At the r2SCAN level, a substitutional Co impurity at the Ge site in stannite Cu2ZnGeTe4 (1/4 substitution) shows a unit cell dimension a of 5.992 Å, a c-axis lattice parameter of 11.97 Å, a mean dopant–neighbour distance over the 4 closest atoms of 2.536 Å and a relative change in volume per atom of -1.291 %.
At the PBEsol level, Ag2CdSiSe2Te2 (Fmm2) shows a bulk elastic modulus of 52 GPa.
At the PBEsol level, a neutral Ti antisite on the In site in Hf2TiInN (P4/mmm) (30-atom cell, chemical potentials of the pure elements) shows a formation energy E_f of 0.02 eV.
According to r2SCAN, Ca2WSeO8 (P2/c) has an average electron effective mass of 1.07 m_0.